Calculated properties

Q: What does AM05 give for a two-dimensional (2D) nanosheet of indium monoselenide (+0.5% in-plane biaxial strain)?
A: The EA is 4.39 eV.

Task: estimate the LDA result for a two-dimensional (2D) nanosheet of ZrTiSeS3O2 (+1% in-plane biaxial strain) (remark: doubtful).
Answer: EA 4.79 eV

Q: What does PBE give for a two-dimensional (2D) nanosheet of BiSbTe3?
A: The EA is 4.29 eV.

Task: estimate the SCAN result for a sheet of BiCl3.
Answer: EA 4.55 eV

Q: What does PBEsol give for a sheet of BSb (-1% biaxial strain in its plane)?
A: The EA is 4.24 eV.

Q: What does PBEsol give for a two-dimensional (2D) nanosheet of aluminum nitride?
A: The EA is 2.46 eV.

Task: estimate the rSCAN result for a two-dimensional (2D) nanosheet of VNbS4.
Answer: EA 5.97 eV

Q: What does HSEsol give for a two-dimensional (2D) nanosheet of ordered Sn0.5Ge0.5S0.5Se0.5 (remark: doubtful)?
A: The EA is 3.64 eV.

Q: What does PBEsol+D3 give for a two-dimensional (2D) nanosheet of ordered AlTe0.25Se0.5S0.25 (in-plane uniaxial ε = +1%, ⊥ shortest lattice translation) (remark: doubtful)?
A: The EA is 3.87 eV.

Task: estimate the PBEsol result for a two-dimensional (2D) nanosheet of ordered Bi2Se0.5Te2.5 (ΔL/L0 = +3.6% along the in-plane direction orthogonal to a shortest lattice vector, other dimensions clamped).
Answer: EA 4.86 eV

Task: estimate the PW91 result for a sheet of ScInSe2Te (remark: doubtful).
Answer: EA 4.78 eV

Q: What does WC give for a two-dimensional (2D) nanosheet of WSSe (εxx = +4%, other strain components zero, x ∥ shortest lattice vector)?
A: The EA is 4.10 eV.

Q: What does PBE give for a two-dimensional (2D) nanosheet of chromium triiodide (+1.5% in-plane biaxial strain)?
A: The EA is 4.21 eV.

Task: estimate the MS2 result for a two-dimensional (2D) nanosheet of chromium sulfide bromide (in-plane uniaxial ε = -2.4%, ⊥ shortest lattice translation).
Answer: EA 4.80 eV

Task: estimate the LDA result for a sheet of GeAsSe (+2% biaxial strain in its plane).
Answer: EA 4.23 eV

Task: estimate the r2SCAN+rVV10 result for a two-dimensional (2D) nanosheet of GeSb2SeTe3 (uniaxially strained by +1% along a shortest lattice vector) (remark: doubtful).
Answer: EA 5.26 eV